Simulation summary

compound	space group	case	functional	result
MgPt₆Pd	Fm3̄m	neutral hydrogen at an interstitial site, 32-atom cell	HSE03	DOS near E_F (about ±0.4 eV) 0.751 states/eV per atom
BiAlO3	Pnma	-	SevenNet-l3i5 (machine-learned potential)	average volume per atom 11.1 Å^3/atom